Computed values

According to r²SCAN, Hf2MgO5 (space group #63) has a volume per atom of 13.2 Å3/atom.